According to r²SCAN, CaCoGaSi [Cmcm, No. 63] has a ρ_calc of 4.76 g/cm³, an E_hull (compound itself excluded from the hull) of 66 meV/atom, a cohesive energy (E_coh) of 4.08 eV/atom and a density of states at the Fermi energy of 0.40 per eV per atom.

Experimentally, CdS (F-43m) has a density of 4.82 g/cm³ (cubic). Experimentally, CdS (P63mc) has a cohesive energy of 2.84 eV per atom (heats of formation). According to r²SCAN+rVV10, zinc blende CdS has a ρ_calc of 4.79 g/cm³, an E_hull (compound itself excluded from the hull) of -393 meV/atom and a cohesive energy (E_coh) of 2.99 eV/atom.

At the PBE level, MgOs2Si2 [I4/mmm] shows a ρ_calc of 9.48 g/cm³, an E_hull (compound itself excluded from the hull) of 35 meV/atom, a cohesive energy (E_coh) of 5.77 eV/atom and a density of states at the Fermi energy of 0.29 per eV per atom.

At the PBE level, Mg2MnAs2 [Ibam, No. 72] shows a ρ_calc of 4.34 g/cm³, an E_hull (compound itself excluded from the hull) of 22 meV/atom, a cohesive energy (E_coh) of 3.04 eV/atom and a density of states at the Fermi energy of 0.01 per eV per atom.

According to r²SCAN, SrPdSi [P213, No. 198] has a ρ_calc of 5.31 g/cm³, a cohesive energy (E_coh) of 4.33 eV/atom and a density of states at the Fermi energy of 0.20 per eV per atom.

At the PBE level, YSc3 [P63/mmc, No. 194] shows a ρ_calc of 3.49 g/cm³, an E_hull (compound itself excluded from the hull) of 19 meV/atom, a cohesive energy (E_coh) of 4.12 eV/atom and a density of states at the Fermi energy of 2.15 per eV per atom.

According to r²SCAN, LuRu3Be2 [P6/mmm] has a ρ_calc of 9.64 g/cm³, a cohesive energy (E_coh) of 5.34 eV/atom and a density of states at the Fermi energy of 0.66 per eV per atom.

According to r²SCAN, EuB2O3F2 [Pmn21, No. 31] has a ρ_calc of 5.52 g/cm³, an E_hull (compound itself excluded from the hull) of 50 meV/atom and a cohesive energy (E_coh) of 6.22 eV/atom.